First-principles data

dried amorphous SiO2, with strained, exposed Si and 1.4 free OH per nm², surface O atom (bonded to Si, and to B of the adsorbate; 0.9 Å below the adsorbate-free surface's top heavy atom) beside reacted BCl3 (split into BCl2 (on O) and Cl (on Si)), coverage 0.69 per nm² by r2SCAN on r2SCAN+rVV10 geometries (remark: one small patch, and a learned potential made the glass; the surface is metastable, as it has a lower form; other products may be lower) → ground-state Bader charge of O -1.60 e, Bader charge on core-ionised O, counting the hole's positive charge -0.91 e
the gas-phase reaction WCl2(OH)4 → WCl(OH)4 + Cl by CCSD(T)//PBE0-D3(BJ) → bond-breaking enthalpy at 298 K 254.1 kJ/mol
amorphous InGaZnO4, O atom (bonded to 2 In and 1 Ga at 1.86 to 2.14 Å), defect-free, quenched sample 8 by r2SCAN with semicore states (remark: such values missed their lab check; a learned potential made the glass) → C_Q(¹⁷O) 4.35 MHz
bare, unpassivated (-111) surface of the monoclinic polymorph of HfO₂, O atom (in CHO2; bonded to C, and to Hf of the surface; one of 2 alike) of reacted HCOOH (split into CHO2 (on Hf) and H (on O)), coverage 0.76 × 10¹⁴ cm⁻² by r2SCAN ΔSCF on r2SCAN+rVV10 geometries (remark: not checked against measurements; other products may be lower) → O 1s binding energy minus that of O bonded to C in gaseous HCOOH -1.16 eV, initial-state component of the O 1s binding energy shift with respect to O bound to C in gaseous HCOOH 0.87 eV, final-state contribution to the O 1s core-level shift relative to O bonded to C in gas-phase HCOOH -2.03 eV